DFT-HSE06 gives a defect pair of a La-on-Zr substitution and an O vacancy defect in ZrSiO₄ (space group I4₁/amd, #141) (charge -2, spin 1/2, about Cs symmetry, nucleus: La with 7 O at 2.33 to 2.60 Å, part of the defect, 3.49 Å from the atom with the most spin) (remark: hardly checked against measurements for such a metal; the isotropic part lacks core polarization) an isotropic HFCC for lanthanum-139 of -32.0 MHz and an anisotropic HF constant b of ¹³⁹La (defined by A∥ = a + 2b) of -5.44 MHz. rev-vdW-DF2 gives N₂H₄ adsorbed on C₂H₅-precovered Ru(10-15) with 5.9 C₂H₅ per nm² (in-plane cell area 1.35 nm²) (remark: the layer has a lower arrangement that the search missed; the search may have missed a lower arrangement of the layer) a shortest N–Ru bond length between adsorbate and surface of 2.23 Å, a longest intra-adsorbate N-H bond length of 1.04 Å and a N–N bond length in the adsorbate of 1.45 Å. r²SCAN+rVV10 gives the band of the rock of CH2 bonded to C and N (mixed with the rock of CH3 bonded to C; one mode per cell) at the reacting site after the step O-H* + (O)2Hf(NEtMe)2* → (O)3Hf(NEtMe)* + HNEtMe (earlier: Hf(NEtMe)4 binds at O-H and loses NEtMe as HNEtMe, then the grafted group loses NEtMe as HNEtMe to another O-H) on amorphous SiO2 with 4.1 OH per nm² (1.5 nm² cell) (remark: such values missed their lab check in r2SCAN+rVV10; one small patch, and a learned potential made the glass; the product may have lower forms) a harmonic normal-mode frequency of 794 cm⁻¹ and a harmonic vibrational frequency upon H-to-D isotopic substitution of 590 cm⁻¹. PBEsol ΔSCF on HSE06+D3(BJ) geometries gives an O atom (bonded to 2 Hf at 1.97 to 1.98 Å with an angle of 106°; 3.4 Å from the defect's centre; 1.9 Å into the amorphous HfO2 from the interface) at an O vacancy with added F (charge +1; 0.5 Å into the amorphous HfO2 from the interface) in a stack of amorphous HfO2 on monolayer WSe2 (remark: atoms' shifts narrowly missed their lab check; one small model of the interface; includes a wider rearrangement of the stack; atoms move off their sites) a change in the same atom's O 1s binding energy on introducing the defect of -0.79 eV, an O 1s core-level shift in the initial-state approximation, with respect to the same atom in the absence of the defect of -0.68 eV and a final-state relaxation contribution to the O 1s BE shift vs. the same atom with no defect of -0.11 eV. r²SCAN+rVV10 predicts that a single adatom of W on Mo(110) with one quarter of its top-layer sites taken by Zr (remark: not checked against measurements; the added element's arrangement is assumed) has an Ed (hopping, easiest direction) of 2.188 eV. harmonic transition-state theory on optB88-vdW//rev-vdW-DF2 predicts that cleavage of SiH₂I₂* into SiH₂I* + I* on a TaSi₂(10-12) slab terminated by Si and pre-covered by 3.9 N(CH₃)₂ per nm² (in-plane cell area 1.53 nm²) (remark: the same calculation in rev-vdW-DF2 missed its lab check on clean surfaces' barriers; the surface itself rearranges; the layer rearranges into a higher form than its reference, and a lower one may exist; an adsorbed state may be short-lived; only an estimate, as no saddle converged) has a log10 of the reverse reaction rate per site in s⁻¹ at unit coverages and 300 °C of 0.1. rev-vdW-DF2 gives an ordered monolayer of the alkyne C12H5F17 (R-C≡CH → RCC* + ½ H2, R = 1H,1H,2H,2H-perfluorodecyl) on bare Ir(111) (2.62 molecules per nm², 1 per cell) (remark: this kind of calculation missed its lab check; such changes were mostly too negative) a ΔWF upon coating of -0.61 eV. DFT-r2SCAN gives interstitial H in Zn2SnO4 (space group P4122) a Bader charge of the H atom in charge state +1 of 0.60 e. rev-vdW-DF2 predicts that a bilayer of HfSSe (S-Hf-Se from the bottom) on ZrS2 in AbC CbA stacking (sites lettered from the bottom, anions in capitals, strained to a common lattice) (remark: not checked against measurements; sensitive to the choice of valence shells) has an energy difference relative to the AbC AcB stacking configuration of 60.51 meV per unit cell and an interlayer separation measured between the facing planes of atoms of 3.465 Å. HSE06 ΔSCF on r²SCAN geometries predicts that a Ta-on-Ti substitution in antiferrodistortive SrTiO₃ (charge +1, atom: Sr with 12 O at 2.65 to 2.89 Å, 3.4 Å from the defect) (remark: such values missed their lab check, which had only other elements) has a ΔEB(Sr 3d) relative to the perfect crystal of 0.06 eV. PBEsol on HSE06 geometries predicts that a defect pair of a Nb-on-Zr substitution and an O vacancy defect in monoclinic ZrO₂ (space group P2₁/c, #14) (charge +2, spin 1/2, on the O site with 3 Zr at a mean 2.09 Å, about C1 symmetry, nucleus: Zr with 6 O at 2.04 to 2.24 Å, 3.57 Å from the atom with the most spin) (remark: not checked against measurements) has a ⁹¹Zr quadrupole coupling constant CQ of -45.9 MHz. r²SCAN+rVV10 predicts that layered hexagonal (held flat) ZnO with Al on 8.33% of the cation sites and compensating vacancies on 4.17% of the cation sites (stress-free, one quasi-random Zn42Al4O48 cell) (remark: not checked against measurements) has an energy referenced to the wurtzite polymorph of 82.2 meV per formula unit. TASK gives interstitial hydrogen near the interfaces of Si₃N₄ with the two polar faces of Al₀.₂₅Ga₀.₇₅N (a-Si₃N₄ on N-face Al₀.₂₅Ga₀.₇₅N(000-1), interface 2, 0.1 Å into the Si₃N₄, q = +1: bonded to 1 N, q = -1: bonded to 1 Si) (remark: one site in one model; the H stays a proton, with its electrons on the stack's own atoms; the same calculation in HSE06 missed its lab check) a defect effective U parameter centered on charge state 0 of -1.53 eV. HISS + one-dimensional multiphonon theory with HSE06 coupling predicts that Ga on Zn's site next to a vacancy of O in wurtzite ZnO (space group P63mc) (net spin 1 μB at charge +2 and 0 μB at charge +1) (remark: one charge is never the lowest (negative U); the pair isn't bound at some charges; such values missed their lab check badly, and real capture can be far faster) has a direct NMP electron capture cross section, 300 K, charge state +2 of 4.6e-14 cm² and a hole capture cross section by direct multiphonon emission at 300 K for the defect in charge state +1 of 3.5e-19 cm². r²SCAN+rVV10 with HSE06 band edges gives the Mo interstitial in cristobalite-like GeSe₂ (space group I-42d, #122) (best-case growth conditions for incorporation, μ_Mo = -1.42 eV with the elemental standard state as zero) (remark: a lower state may be missing; an unsure finite-size correction; not checked against measurements) an E_f(q = +3, EF = E_VBM) of 0.69 eV. PW6B95-D3(BJ)//ωB97X-D3(BJ) predicts that the gas-phase protolysis MoO2(acac)2 + H2O2 → MoO2(acac)(OOH) + Hacac (Hacac: acetylacetone (enol), acac: acetylacetonate) (remark: the same calculation in ωB97M-V missed its lab check on activation energies; the saddle lies below the separated products) has a ΔH‡(298 K) relative to separated reactants on the singlet surface of 1.8 kJ mol⁻¹. rev-vdW-DF2 predicts that an ordered monolayer of the sulfonic acid C4H10O3S (R-SO3H → RSO3* + ½ H2, R = butyl) on clean rhodium (111) surface (Γ = 4.6 molecules nm⁻², 2/cell) (remark: not checked against measurements) has a reaction energy per molecule relative to the uncoated surface and gas-phase molecules (negative = favorable) of -1.39 eV, an area-normalized reaction energy with respect to the uncoated substrate and the vapor (negative values favorable) of -6.4 eV/nm² and a work function of the surface without the monolayer of 5.46 eV. HSE06 on r²SCAN+rVV10 geometries gives ZB GaN containing 16.7% magnesium and 16.7% tin (cation basis) (zero stress, one Ga₃₂Mg₈Sn₈N₄₈ special quasirandom structure (SQS)) (remark: not checked against measurements) a highest occupied level relative to that of the wurtzite phase, aligned at the anions of -0.29 eV and a conduction band minimum relative to that of the wurtzite phase, anion-aligned of -0.03 eV. DFT-r2SCAN gives the hcp Ru(0001) / 4 atomic planes of bcc Nb(110) / hcp Ru(0001) junction (films in order from the bottom, supercell of 11/9/11 surface cells, strained ≤ 0.2% to match, close-packed rows of each film at 5° then 5° to those of the film below) (remark: an idealized interface) an interface distance d_int between Nb and the bottom Ru of 2.30 Å and a shortest Ru-Nb nearest-neighbor distance between the lower Ru slab and the Nb of 2.54 Å. LAK + defect scattering theory gives a defect pair of the N interstitial and an Al vacancy defect in Al₆Re (space group Cmcm, #63) (vacancy on the 8f Al site, in a hole beside the vacant site) (remark: not checked against measurements; only the initial slope, as a whole at.% may add far less; only metastable, as the same atoms are lower as a pair) an orientationally averaged specific residual resistivity (dilute limit) of 92.3 μΩ cm per at.%. DFT-r2SCAN gives the recoil ejection of GeHSiCl3 from the surface of hydrogen-terminated Si₀.₅Ge₀.₅ (100)-(2×1) with singly capped dimer atoms, modified by adding 3.3 × 10¹⁴ cm⁻² of HCl (outward normal kick, whole GeHSiCl₃ moiety, anchored by 1 Ge-Ge and 1 Ge-Si back-bonds, Ge 3.46 Å below the highest atom, 1.22 nm² cell, 0 K) a length of its Ge-Ge bond to the surface (before the kick) of 2.44 Å, an interatomic distance in the Ge–Si bond to the surface before momentum transfer of 2.40 Å, a Ge-Si bond distance internal to the group, pre-kick of 2.38 Å, a Ge-H bond distance internal to the group, pre-kick of 1.55 Å, a mean r(Cl-Si) in the group before the kick of 2.05 Å and a pre-recoil total Bader charge of the fragment of -0.18 e. r²SCAN molecular dynamics gives the recoil ejection of O from the surface of initially clean Al(111) surface with O at a coverage of 14.5 × 10¹⁴ cm⁻² (outward normal impulse on an outermost oxygen atom bound to the surface via 3 aluminum neighbors, recoil energy 11.43 eV, one trajectory in a 0.83 nm² simulation cell at 0 K) a kinetic energy of O along the surface normal at t = 4.69 fs of 9.84 eV, a kinetic energy of O along the surface normal at t = 10.04 fs of 6.58 eV, a kinetic energy of O along the surface normal at t = 15.58 fs of 4.15 eV, a kinetic energy of O along the surface normal at t = 24.03 fs of 2.75 eV, a kinetic energy of O along the surface normal at t = 34.04 fs of 2.02 eV and a kinetic energy of O along the surface normal at t = 43.59 fs of 1.62 eV. HSE06 on r²SCAN geometries gives a Zn atom (bonded to 6 O; 2.72 Å from the defect) at interstitial H (charge +1; as a hydroxyl; nearest metals Zn at 2.5 Å, In at 2.6 Å, Zn at 2.7 Å, Ga at 2.9 Å and Zn at 2.9 Å) in amorphous In-Ga-Zn oxide (In:Ga:Zn = 2:1:1) (remark: such values missed their lab check; a learned potential made the glass; includes a lasting rearrangement of the glass) a ⁶⁷Zn quadrupole coupling C_Q (eQV_zz/h) of -10.5 MHz. optB88-vdW//rev-vdW-DF2 gives the reaction Al(C2H5)2(hfac)* → Al(C2H5)2* + hfac* on Al/Cu-terminated η2-CuAl(001) (axes b < c < a) (hfac: hexafluoroacetylacetonate) (remark: the same calculation in rev-vdW-DF2 missed its lab check; a lower path, on which other bonds change too, may exist; only an estimate, as no saddle converged) an activation energy from the adsorbed reactant of 1.76 eV and an apparent activation barrier, referenced to the gas-phase reactant of -1.40 eV. DFT-HSE06 gives a Br-on-O substitution in monoclinic Ga₂O₃ (oxygen site having 3 gallium neighbours, mean distance 1.91 Å, excess of spin-up over spin-down worth 0 μB at charge +3 and 1 μB at charge +2) (remark: one charge is never the lowest (negative U); such energies were too low in their lab check) a vertical emission energy for recombination of a conduction band electron with the defect in charge state +3 of 0.97 eV. RPBE gives a single Mn adatom on TiN(111), with a full layer of O in the places of the next N (unreacted with the surface) (remark: the same calculation in r2SCAN+rVV10 missed its lab check; an idealized termination) an energy gain on adsorption of an isolated atom, E(slab) + E(free atom) − E(adatom/slab) of 2.08 eV. HSE06 on r²SCAN geometries gives an O atom (bonded to 1 In and 3 Zn; 3.91 Å from the defect) at interstitial H (charge -1; as H on metal; nearest metals Zn at 1.5 Å, Zn at 1.8 Å, Zn at 2.1 Å, Zn at 2.7 Å and Zn at 3.1 Å) in amorphous In-Zn oxide (In:Zn = 1:3) (remark: such values missed their lab check; a learned potential made the glass; usually not the lowest form at this charge) a ¹⁷O C_Q of 3.53 MHz. optB86b-vdW on r²SCAN geometries predicts that Ag diffusion by exchange with a vacancy in RhSi (space group Pnma, #62) (substitutional on the Rh site, paired with a Rh vacancy, b < a < c setting) (remark: not checked against measurements; an upper bound; activation energies built on it missed their lab check) has a migration barrier Em (∥ [010]) of 3.01 eV, an upper limit of the migration energy within the (001) plane of 3.14 eV, an upper bound on the 3D migration barrier of 3.33 eV and a highest transition-state energy among the impurity hops, referenced to the ground-state impurity–vacancy complex of 2.25 eV. r²SCAN with semicore states gives a Ga atom (bonded to 4 O at 1.79 to 1.95 Å) in amorphous InGaZnO_x (In/Ga/Zn molar ratio 1/2/1) (quenched sample no. 6, free of defects) (remark: such values missed their lab check; a learned potential made the glass) a NQCC C_Q for Ga-71 of -26.5 MHz. r²SCAN-D4//ωB97X-D3(BJ) gives the gas-phase dissociative electron attachment e⁻ + MnCp(CO)(NCMe) → Mn(CO)(NCMe)⁻ + Cp (NCMe: acetonitrile) (remark: not checked against measurements; a ground state's spin is unsure) a 0 K thermochemical limit for the reaction of 2.09 eV. ωB97M-V//r²SCAN+rVV10 predicts that the reaction HfCl3* + F* + SiCl4(g) → HfCl4* + SiFCl3(g) at a top Hf atom (originally bonded to 6 F) on (-111) HfF₄ surface (surface area of 1.78 nm² per cell) (remark: not checked against measurements; a state may be metastable) has a reaction energy of the ligand's uptake of 0.24 eV. RPBE on rescaled r²SCAN geometries predicts that (100) cleavage through a layer of substitutional Hf on Cu sites in Cu (space group Fm-3m, #225) (Hf areal density 3.92 nm⁻², i.e. 1 per 4 in-plane primitive cells, uncharged cell, interlayer spacing 1.79 Å at the cut) (remark: not checked against measurements) has an ideal work of separation to form two relaxed surfaces of 2.63 J/m².